Crystal	Space group	Method	Formation energy from the elements [eV/atom]
Mg3Sc9O2	P-3m1, trigonal	r2SCAN	-0.92
PdIrV2	P4/mmm, tetragonal	r2SCAN	-0.38
InRh4Sr2Sb3	P-4m2, tetragonal	r2SCAN	-0.76
PdMnAgO4	Imma, orthorhombic	r2SCAN+U	-1.02